interstitial H in amorphous In-Zn oxide (In:Zn = 1:5) by HSE06 (remark: a learned potential made the glass; not checked against measurements) -> σ of the lowest one-hop proton barrier to another O over sites, charge +1 0.21 eV
atomic H adsorbed on TiN(111), with a full layer of NH in the places of the next N, coverage 1.08 per nm² by rev-vdW-DF2 (remark: an idealized termination) -> shortest H(adsorbate)-N(surface) bond length 1.03 angstrom
diamond cubic silicon in Fd-3m, #227, interstitial Al (Al_i), charge +1 by r²SCAN -> d_Al–Si (4 nearest Si) 2.48 angstrom, k_stretch(Al–Si) for the 4 nearest Si atoms 5.2 eV/Å², Al–Si distance (5th to 7th nearest Si atoms) 2.75 angstrom, bond-stretching force constant k between Al and its 5th through 7th closest Si atoms 1.9 eV/Å², Al–Si distance (8th to 10th nearest Si atoms) 2.77 angstrom, bond-stretching force constant k between Al and its 8th through 10th closest Si atoms 1.9 eV/Å²
CHC* dissociation into CH* and C* on the Si-terminated Mo5Si3(110) surface by rev-vdW-DF2 (remark: this method missed its lab check; the barrier may be far too high, as the path may not begin at the reactant's lowest pose) -> activation barrier relative to the adsorbed reactant 1.70 eV
amorphous Si3N4 surface with 4.3 NH2 nm⁻² and 4.3 NH nm⁻², reaction NH2* + ethanedithiol → C2H5S2* + NH3 (ethanedithiol = 1,2-ethanedithiol), 1.16 nm² cell by ωB97M-V//r2SCAN+rVV10 (remark: r2SCAN+rVV10 missed its lab check on barriers; a higher saddle may lie on the way; its edge-sharing tetrahedra may be unusually reactive; one patch of a glass that a learned potential made; the saddle covers only part of the step; the slab has a lower form) -> energy barrier with respect to the adsorbed state 1.02 eV, transition-state energy relative to the separated reactants 0.20 eV
substitutional Ge_(1−x)In_x (Fd-3m, x = 3.12%, [In] = 1.4×10²¹ cm⁻³), periodic array of neutral dopants, at the undoped r2SCAN lattice, no spin-orbit coupling, conduction band edge taken at L by LAK on r2SCAN geometries (remark: not checked against measurements) -> height of the valence-band maximum (VBM) above the Fermi energy 0.453 eV, Fermi level position below the conduction band minimum 1.084 eV
(0001) plane of graphite, one impact of a neutral 36 eV Ar atom, incident along the normal, on a line that passes 0.70 Å from C at the top and 0.72 Å from C at the top, slab at 0 K, depths below the host's highest atom, negative above it by r2SCAN molecular dynamics (remark: one trajectory, not a mean) -> nearest-neighbor distance d_NN of the projectile at 66.8 fs 2.89 angstrom, nearest-neighbor distance d_NN of the projectile at 93.7 fs 2.69 angstrom, nearest-neighbor distance d_NN of the projectile at 113.4 fs 2.62 angstrom, nearest-neighbor distance d_NN of the projectile at 128.3 fs 2.92 angstrom, nearest-neighbor distance d_NN of the projectile at 144.3 fs 3.42 angstrom
a-C:H network whose H atomic fraction is 36% (represented by C96H54), reaction C=C + HF → C(F)-CH of one molecule with one C=C bond, at one 1.35 Å bond picked as typical, with the attacked C bonded to 3 C, and the double bond's other C to 1 H and 2 C at angles of 120° and 124° to the bond by r2SCAN+rVV10 (remark: this method missed its lab check on reaction energies; the glass is a bond-switching model) -> reaction Gibbs energy at 25 °C and 1 bar partial pressure of each gas 0.43 eV, reaction Gibbs energy at 400 °C and 1 bar partial pressure of each gas 1.05 eV, reaction Gibbs energy at 900 °C and 1 bar partial pressure of each gas 1.87 eV